Calculated properties

Zn at the fcc Cu Σ13 (320)[001] symmetric tilt boundary (one solute atom per 0.69 nm²) was studied in r2SCAN meta-GGA (remark: not checked against measurements), where its free-surface segregation energy from a substitutional site in bulk Cu (negative if bound) (solute left where the cleavage finds it) equals -0.31 eV.